First-principles data

We ran harmonic transition-state theory on rev-vdW-DF2 on the reaction Ru(chd)* + O* → Ru(cyclo[CH2CHCHCHCHCH])* + OH* on Ru(10-11) (chd: 1,3-cyclohexadiene) (remark: this method missed its lab check on barriers) and found that its log10 of the site-normalized forward rate constant in s⁻¹ at unit coverages, 200 °C is 1.5, its log10 of the site-normalized forward rate constant in s⁻¹ at unit coverages, 300 °C is 3.6, its log10 of the site-normalized forward rate constant in s⁻¹ at unit coverages, 400 °C is 5.1 and its base-10 logarithm of the per-site reverse rate constant in s⁻¹ at 300 °C and unit coverages is 2.6.
When MoF6* → MoF5* + F* on Mo(110) precovered with 10.7 Si/nm² (cell cross-section 1.12 nm^2) is calculated with harmonic transition-state theory on optB88-vdW//rev-vdW-DF2 (remark: the same calculation in rev-vdW-DF2 missed its lab check on clean surfaces' barriers; the surface itself rearranges; only an estimate, as no saddle converged; may be too fast, as any rise to the separated fragments isn't counted; further bonds break past the saddle), the log10(k_1/s⁻¹), forward step, T = 200 °C is 11.6, the log10(k_1/s⁻¹), forward step, T = 300 °C is 11.8, the log10(k_1/s⁻¹), forward step, T = 400 °C is 12.0 and the log10 of the reaction probability per gas-surface collision at 300 °C is 0.0.